DFT results

Q: What does DFT-HSE06 give for the neutral point defect $\mathrm{V_{Zn}}$ (next to 14 Zn) in orthorhombic HfAgZn$_{14}$ [Amm2, No. 38] (32-atom cell)?
A: The average DOS within approximately ±0.4 eV of the Fermi level is 0.245 states/eV per atom.

Task: estimate the DFT-PBEsol result for hexagonal MnPdNi [P-6m2, No. 187].
Answer: average DOS within approximately ±0.4 eV of the Fermi level 1.154 states/eV per atom, near-E$_{F}$ spin polarization 11.44 % and largest local magnetic moment (spin contribution) 3.439 Bohr magnetons

Task: estimate the DFT-HSE06 result for the neutral point defect $\mathrm{V_{Sn}}$ (11-fold site) in monoclinic Ca$_{2}$Au$_{3}$Sn$_{2}$ [C2/m, No. 12] (42-atom cell).
Answer: average DOS within approximately ±0.4 eV of the Fermi level 0.298 states/eV per atom

Experimentally, MnGaGe (P4/nmm) has an ordered moment of 1.66 μB (Cu2Sb type, for Mn, M(I) site).
Q: What does BLYP give for tetragonal MnGaGe [P4/nmm, No. 129]?
A: The average DOS within approximately ±0.4 eV of the Fermi level is 0.599 states/eV per atom, the near-E$_{F}$ spin polarization is -37.86 % and the largest local magnetic moment (spin contribution) is 1.727 Bohr magnetons.

Task: estimate the DFT-PBEsol result for orthorhombic Sc$_{4}$InBiN$_{2}$ [Amm2, No. 38].
Answer: average DOS within approximately ±0.4 eV of the Fermi level 0.478 states/eV per atom

Q: What does DFT-r2SCAN give for the neutral point defect $\mathrm{Rh_{Hf}}$ in trigonal HfRhGe [P31m, No. 157] (27-atom cell)?
A: The average DOS within approximately ±0.4 eV of the Fermi level is 0.503 states/eV per atom.

Task: estimate the DFT-PBEsol result for Se substituting for O (site 2 of 3) in Sr4Fe4O11 [Cmmm] (1 in 22) (remark: not the ground state).
Answer: average DOS within approximately ±0.4 eV of the Fermi level 0.424 states/eV per atom, near-E$_{F}$ spin polarization -30.09 %, net magnetic moment of the simulation cell (spin only) 27.46 Bohr magnetons and largest local magnetic moment (spin contribution) 2.868 Bohr magnetons

Q: What does DFT-PBEsol give for the neutral point defect $\mathrm{V_{Mg}}$ in tetragonal MgPdGa [I4mm, No. 107] (27-atom cell)?
A: The average DOS within approximately ±0.4 eV of the Fermi level is 0.325 states/eV per atom.

Task: estimate the BLYP result for the neutral point defect $\mathrm{V_{La}}$ (site 2 of 3) in monoclinic La$_{4}$Sb$_{3}$O$_{4}$ [C2, No. 5] (33-atom cell).
Answer: average DOS within approximately ±0.4 eV of the Fermi level 0.288 states/eV per atom

Q: What does r2SCAN+SOC give for Mo substituting for W (site 1 of 3) in VW3N4 [Pmm2] (1 in 12)?
A: The average DOS within approximately ±0.4 eV of the Fermi level is 0.510 states/eV per atom.

Q: What does DFT-HSE06 give for Al substituting for Ge (site 5 of 8) in Sn3Ge8Si3 [Cm] (1 in 16)?
A: The average DOS within approximately ±0.4 eV of the Fermi level is 0.111 states/eV per atom.

Q: What does DFT-r2SCAN give for the point defect $\mathrm{Ge_{Si}}$ in Cr3Si-type Nb$_{3}$Si (1 in 8)?
A: The average DOS within approximately ±0.4 eV of the Fermi level is 1.019 states/eV per atom.

Task: estimate the DFT-r2SCAN result for the neutral point defect $\mathrm{V_{Pd}}$ (site 2 of 4) in monoclinic Y$_{3}$Pd$_{8}$Cu [Cm, No. 8] (36-atom cell).
Answer: average DOS within approximately ±0.4 eV of the Fermi level 0.447 states/eV per atom

Q: What does DFT-HSE06 give for the point defect $\mathrm{Sn_{Ga}}$ (next to 8 Ga and 4 Mn) in tetragonal Mn$_{2}$Ga$_{3}$ [P4/m, No. 83] (1 in 18)?
A: The average DOS within approximately ±0.4 eV of the Fermi level is 0.365 states/eV per atom, the near-E$_{F}$ spin polarization is -27.05 % and the largest local magnetic moment (spin contribution) is 3.955 Bohr magnetons.

Q: What does rev-vdW-DF2 give for a neutral In vacancy (site 2 of 3) in Sc2RhIn8 [P4/mmm] (33-atom cell)?
A: The average DOS within approximately ±0.4 eV of the Fermi level is 0.428 states/eV per atom.

Q: What does DFT-PBEsol give for the point defect $\mathrm{Au_{Cu}}$ (next to 8 Al) in monoclinic Pt$_{2}$NiCu$_{2}$Al$_{7}$ [Cm, No. 8] (12.5% Au)?
A: The average DOS within approximately ±0.4 eV of the Fermi level is 0.410 states/eV per atom.

Task: estimate the HSE12s result for the point defect $\mathrm{Mg_{In}}$ (next to 12 In) in cubic In$_{7}$Al [Fm-3m, No. 225] (1 in 28) (remark: doubtful).
Answer: average DOS within approximately ±0.4 eV of the Fermi level 0.508 states/eV per atom

Task: estimate the rVV10 result for rhombohedral Ta$_{6}$VC$_{7}$ [R-3m, No. 166].
Answer: average DOS within approximately ±0.4 eV of the Fermi level 0.360 states/eV per atom

Q: What does DFT-r2SCAN give for the point defect $\mathrm{B_{N}}$ in tetragonal CaCo$_{2}$Si$_{2}$N [I4/mmm, No. 139] (1 in 5)?
A: The average DOS within approximately ±0.4 eV of the Fermi level is 0.404 states/eV per atom.

Q: What does DFT (LDA) give for the neutral point defect $\mathrm{V_{Ni}}$ in monoclinic LaNi$_{2}$GeN [C2/c, No. 15] (30-atom cell)?
A: The average DOS within approximately ±0.4 eV of the Fermi level is 0.633 states/eV per atom.

Q: What does r2SCAN+SOC give for a neutral C-on-N antisite in Nb2CN [Cmc21] (32-atom cell)?
A: The average DOS within approximately ±0.4 eV of the Fermi level is 0.541 states/eV per atom.

Task: estimate the DFT-HSE06 result for Ta2CoNi5Al4 [I4/mmm].
Answer: average DOS within approximately ±0.4 eV of the Fermi level 0.488 states/eV per atom and ΔH$_{mix}$ relative to TaCo$_{3}$Al$_{2}$ (P4/mmm) and TaNi$_{3}$Al$_{2}$ (P4/mmm) 16.97 meV per atom

Task: estimate the DFT-PBEsol result for the neutral point defect $\mathrm{Ni_{Ru}}$ (next to 1 Ni, 5 Ru and 7 Ta) in orthorhombic Ta$_{5}$Ru$_{6}$Ni [Immm, No. 71] (24-atom cell).
Answer: average DOS within approximately ±0.4 eV of the Fermi level 0.682 states/eV per atom

Task: estimate the optB86b-vdW result for tetragonal YScAgCu [P4mm, No. 99].
Answer: average DOS within approximately ±0.4 eV of the Fermi level 0.865 states/eV per atom

Q: What does DFT-PBEsol give for the point defect $\mathrm{C_{B}}$ in trigonal YPt$_{6}$B$_{2}$ [P-31m, No. 162] (1 in 6)?
A: The average DOS within approximately ±0.4 eV of the Fermi level is 0.308 states/eV per atom.

Q: What does r2SCAN+SOC give for a neutral Sc vacancy (4-fold site) in Sc5Si2Sb [Fmmm] (32-atom cell)?
A: The average DOS within approximately ±0.4 eV of the Fermi level is 1.008 states/eV per atom.

Q: What does DFT-HSE06 give for Mg substituting for Ag (site 3 of 3) in PdNi2Ag3In9 [P3m1] (1 in 9)?
A: The average DOS within approximately ±0.4 eV of the Fermi level is 0.251 states/eV per atom.

Q: What does DFT-r2SCAN give for a neutral Zr vacancy (next to 2 C) in Zr6CO [R32] (32-atom cell)?
A: The average DOS within approximately ±0.4 eV of the Fermi level is 0.769 states/eV per atom.

Task: estimate the DFT-HSE06 result for the point defect $\mathrm{Ni_{Co}}$ in orthorhombic LaCoC$_{2}$ [Amm2, No. 38] (1 in 8).
Answer: average DOS within approximately ±0.4 eV of the Fermi level 0.143 states/eV per atom

Task: estimate the DFT-r2SCAN result for tetragonal RuPt$_{2}$CuAl$_{8}$ [P422, No. 89] (remark: doubtful: the cells may differ in a second way, such as a distortion that only some of them made, so their differences needn't come from the stated change).
Answer: average DOS within approximately ±0.4 eV of the Fermi level 0.415 states/eV per atom

Q: What does DFT-PBEsol give for the neutral point defect $\mathrm{P_{i}}$ in monoclinic Al$_{5}$P$_{4}$Sb [Cm, No. 8] (30-atom cell) (remark: doubtful: it relaxed to a cell whose proportions differ from the given one's by over 8%)?
A: The average DOS within approximately ±0.4 eV of the Fermi level is 0.141 states/eV per atom.

Task: estimate the HSE12s result for orthorhombic Zr$_{3}$GaSe [Cmcm, No. 63].
Answer: average DOS within approximately ±0.4 eV of the Fermi level 0.499 states/eV per atom